First-principles data

AlH3(N(CH3)3) adsorbed on Al/Ni-terminated NiAl(110) precovered with 2.4 dmap per nm² (1.64 nm² cell, dmap: 1-dimethylamino-2-propoxide) was studied in rev-vdW-DF2 (remark: the layer has a lower arrangement that the search missed), where its minimum adsorbate–surface Al–Ni distance equals 2.35 Å, its shortest bond from adsorbate Al to surface Al equals 2.60 Å, its minimum adsorbate–surface H–Ni distance equals 1.53 Å, its minimum adsorbate–surface H–Al distance equals 1.82 Å, its Al–N bond distance in the adsorbate equals 2.00 Å and its C–N bond distance in the adsorbate equals 1.49 Å.